First-principles data

## In2Ga2S3Se3 [#8], neutral S self-interstitial, 30 atoms per supercell, pure elements as reference
rVV10 results
ΔE_f: 0.81 eV

## NbVGe2Sb2 [#99], neutral Nb-site vacancy, 24 atoms per supercell, pure elements as reference
HSE results
remark: doubtful: it includes the strain energy of another functional's geometry
ΔE_f: 2.92 eV

## Ti2TaRu6Al3 [#164], neutral Ru-site vacancy (next to 4 Al and 4 Ti), 36 atoms per supercell, pure elements as reference
PET-OMat-S (machine-learned potential) results
ΔE_f: 2.36 eV

## TaWMo14 [P4/mmm], neutral Ta-on-Mo antisite (site 2 of 5), 32-atom cell, from the pure elements
r²SCAN results
ΔE_f: -0.58 eV

## Ba3Au4 [R-3], neutral Au vacancy (site 2 of 3), 28-atom cell, Au-rich
r²SCAN results
ΔE_f: 0.92 eV

## Au3In4 [#12], neutral interstitial B, 28-site supercell, μ_Au at the Au-rich limit
GGA-PBEsol results
ΔE_f: 2.57 eV

## HfZrTiTe6 [P3m1], neutral Hf vacancy, 36-atom cell, from the pure elements
optB88-vdW results
remark: doubtful: it includes the strain energy of another functional's geometry
ΔE_f: 4.08 eV

## SnGe3 [R3m], neutral Ge vacancy (site 4 of 6), 32-atom cell, Ge-rich
r²SCAN results
ΔE_f: 2.58 eV

## Na4FeO3 [#9], neutral Na-site vacancy (site 4 of 4), 32 atoms per supercell, pure elements as reference
optPBE-vdW results
remark: doubtful: it includes the strain energy of another functional's geometry
ΔE_f: 1.39 eV

## Sr3CaRh8 [#8], neutral Sr-site vacancy (next to 3 Ca, 12 Rh and 1 Sr), 36 atoms per supercell, pure elements as reference
r2SCAN+D3(BJ) results
remark: doubtful: it includes the strain energy of another functional's geometry
ΔE_f: 3.42 eV

## Al5PAsSb3 [#160], neutral As-site vacancy, 40 atoms per supercell, pure elements as reference
SCAN results
remark: doubtful: it includes the strain energy of another functional's geometry
ΔE_f: 4.04 eV

## ZrTa2WC4 [#119], neutral W-site vacancy, 32 atoms per supercell, pure elements as reference
optPBE-vdW results
ΔE_f: 2.32 eV

## Ca3Pt3Cu [#63], neutral Cu-site vacancy, 42 atoms per supercell, pure elements as reference
r²SCAN results
ΔE_f: 0.93 eV

## LuCuZnAs2 [#156], neutral Cu self-interstitial, 30 atoms per supercell, pure elements as reference
r²SCAN results
ΔE_f: 1.70 eV

## TiNi5Si [#123], neutral Ni on the Ti site, 28 atoms per supercell, pure elements as reference
GGA-PBEsol results
ΔE_f: 2.31 eV

## TlGe3SbTe5 [#8], neutral Tl self-interstitial, 30 atoms per supercell, pure elements as reference
MS2 results
remark: doubtful: it includes the strain energy of another functional's geometry
ΔE_f: 0.50 eV